Computed values

scalar-relativistic ωB97M-V predicts that the V–Ir pair (neutral atoms, isolated) (zero of energy at infinitely separated atoms, lowest electronic state obtained) (remark: not checked against measurements; lacks spin-orbit coupling, which matters here) has an interaction energy (1 Å apart) of 133.3 eV, an interaction energy (1.1 Å apart) of 78.73 eV, an interaction energy (1.2 Å apart) of 45.42 eV, an interaction energy (1.3 Å apart) of 24.92 eV, an interaction energy (1.4 Å apart) of 12.63 eV and an interaction energy (1.5 Å apart) of 5.416 eV.
scalar-relativistic r²SCAN gives the Tc–Ag pair (neutral atoms, isolated) (zero of energy at infinitely separated atoms, lowest electronic state obtained) (remark: not checked against measurements; r2SCAN's free Tc atom has a configuration that isn't the lowest in CCSD(T)) an interaction energy (1.1 Å apart) of 129.6 eV, an interaction energy (1.2 Å apart) of 83.37 eV, an interaction energy (1.3 Å apart) of 54.27 eV, an interaction energy (1.4 Å apart) of 35.52 eV, an interaction energy (1.5 Å apart) of 23.22 eV and an interaction energy (1.6 Å apart) of 14.90 eV.
scalar-relativistic ωB97M-V predicts that the F–Ni pair (neutral atoms, isolated) (zero of energy at infinitely separated atoms, lowest electronic state obtained) (remark: not checked against measurements) has an interaction energy (1.5 Å apart) of -3.328 eV.
scalar-relativistic PBE0 gives the Be–Mg pair (neutral atoms, isolated) (zero of energy at infinitely separated atoms, lowest electronic state obtained) (remark: not checked against measurements) an interaction energy (0.25 Å apart) of 782.9 eV, an interaction energy (0.3 Å apart) of 559.3 eV, an interaction energy (0.35 Å apart) of 414.2 eV, an interaction energy (0.4 Å apart) of 308.0 eV, an interaction energy (0.45 Å apart) of 230.3 eV and an interaction energy (0.5 Å apart) of 173.5 eV.
scalar-relativistic r²SCAN gives the Sc–Tl pair (neutral atoms, isolated) (zero of energy at infinitely separated atoms, lowest electronic state obtained) (remark: not checked against measurements) an interaction energy (0.7 Å apart) of 746.4 eV, an interaction energy (0.8 Å apart) of 447.6 eV and an interaction energy (0.9 Å apart) of 280.3 eV.
scalar-relativistic LDA predicts that the H–Ar pair (neutral atoms, isolated) (zero of energy at infinitely separated atoms, lowest electronic state obtained) (remark: not checked against measurements) has an interaction energy (0.05 Å apart) of 3727.1 eV, an interaction energy (0.07 Å apart) of 2390.8 eV, an interaction energy (0.1 Å apart) of 1433.2 eV, an interaction energy (0.125 Å apart) of 1013.9 eV, an interaction energy (0.15 Å apart) of 753.4 eV and an interaction energy (0.2 Å apart) of 462.8 eV.
scalar-relativistic r²SCAN predicts that the Rb–Zr pair (neutral atoms, isolated) (zero of energy at infinitely separated atoms, lowest electronic state obtained) (remark: not checked against measurements; r2SCAN's free Zr atom has a configuration that isn't the lowest in CCSD(T)) has an interaction energy (1.8 Å apart) of 9.752 eV, an interaction energy (2 Å apart) of 4.451 eV, an interaction energy (2.2 Å apart) of 1.979 eV, an interaction energy (2.4 Å apart) of 0.819 eV, an interaction energy (2.6 Å apart) of 0.215 eV and an interaction energy (2.8 Å apart) of -0.150 eV.
scalar-relativistic PBE0 predicts that the Ga–Br pair (neutral atoms, isolated) (zero of energy at infinitely separated atoms, lowest electronic state obtained) (remark: not checked against measurements) has an interaction energy (0.25 Å apart) of 10981.4 eV, an interaction energy (0.3 Å apart) of 7158.8 eV, an interaction energy (0.35 Å apart) of 4745.1 eV, an interaction energy (0.4 Å apart) of 3299.4 eV, an interaction energy (0.45 Å apart) of 2369.2 eV and an interaction energy (0.5 Å apart) of 1723.0 eV.
scalar-relativistic ωB97M-V gives an isolated pair of neutral Li and Ir atoms (lowest electronic state found, relative to the separate atoms) (remark: not checked against measurements) an interaction energy (0.125 Å apart) of 9563.5 eV, an interaction energy (0.15 Å apart) of 6795.9 eV, an interaction energy (0.2 Å apart) of 3748.2 eV, an interaction energy (0.25 Å apart) of 2282.8 eV, an interaction energy (0.3 Å apart) of 1495.3 eV and an interaction energy (0.35 Å apart) of 1022.6 eV.
scalar-relativistic MP2 predicts that the Al–Pb pair (neutral atoms, isolated) (zero of energy at infinitely separated atoms, lowest electronic state obtained) (remark: not checked against measurements) has an interaction energy (0.6 Å apart) of 895.7 eV, an interaction energy (0.7 Å apart) of 542.7 eV, an interaction energy (0.8 Å apart) of 341.5 eV and an interaction energy (0.9 Å apart) of 215.1 eV.
scalar-relativistic r²SCAN predicts that the O–Hf pair (neutral atoms, isolated) (zero of energy at infinitely separated atoms, lowest electronic state obtained) (remark: not checked against measurements; lacks spin-orbit coupling, which matters here) has an interaction energy (1.4 Å apart) of -3.886 eV and an interaction energy (1.5 Å apart) of -6.676 eV.
scalar-relativistic PBE0 gives the Ni–In pair (neutral atoms, isolated) (zero of energy at infinitely separated atoms, lowest electronic state obtained) (remark: not checked against measurements) an interaction energy (1.3 Å apart) of 39.10 eV, an interaction energy (1.4 Å apart) of 24.46 eV, an interaction energy (1.5 Å apart) of 15.03 eV, an interaction energy (1.6 Å apart) of 8.985 eV, an interaction energy (1.8 Å apart) of 2.638 eV and an interaction energy (2 Å apart) of -0.226 eV.
scalar-relativistic LDA predicts that the Mn–Zr pair (neutral atoms, isolated) (zero of energy at infinitely separated atoms, lowest electronic state obtained) (remark: not checked against measurements) has an interaction energy (0.25 Å apart) of 10218.3 eV, an interaction energy (0.3 Å apart) of 6762.4 eV, an interaction energy (0.35 Å apart) of 4489.3 eV, an interaction energy (0.4 Å apart) of 3109.5 eV, an interaction energy (0.45 Å apart) of 2230.7 eV and an interaction energy (0.5 Å apart) of 1630.8 eV.
scalar-relativistic Hartree-Fock predicts that the B–Tc pair (neutral atoms, isolated) (zero of energy at infinitely separated atoms, lowest electronic state obtained) (remark: not checked against measurements) has an interaction energy (1.5 Å apart) of 1.406 eV.
scalar-relativistic PBE0 predicts that an isolated pair of neutral P and Co atoms (lowest electronic state found, relative to the separate atoms) (remark: not checked against measurements) has an interaction energy (1.8 Å apart) of -1.357 eV and an interaction energy (2 Å apart) of -2.056 eV.
scalar-relativistic LDA predicts that an isolated pair of neutral Sc and Xe atoms (lowest electronic state found, relative to the separate atoms) (remark: not checked against measurements) has an interaction energy (0.6 Å apart) of 1063.4 eV, an interaction energy (0.7 Å apart) of 633.9 eV, an interaction energy (0.8 Å apart) of 405.8 eV, an interaction energy (0.9 Å apart) of 273.0 eV, an interaction energy (1 Å apart) of 187.2 eV and an interaction energy (1.1 Å apart) of 127.7 eV.